First-principles data

Task: estimate the r2SCAN+rVV10 result for the (010) surface of FeTa2O6 [C2/m] (7.5 Å film).
Answer: ionization potential 3.75 eV

Task: estimate the BEEF-vdW result for a two-dimensional (2D) nanosheet of monoclinic In<sub>7</sub>GaSe<sub>5</sub>S<sub>3</sub> [Pm, #6] (1L nanosheet) (remark: doubtful).
Answer: ionization potential 6.25 eV

Task: estimate the DFT-PBEsol result for the (010) surface of Ag2AuGaF6 [C2/m] (8.5 Å film).
Answer: ionization potential 6.52 eV

Task: estimate the r2SCAN+rVV10 result for a two-dimensional (2D) nanosheet of MnTa<sub>2</sub>F<sub>12</sub>.
Answer: ionization potential 7.42 eV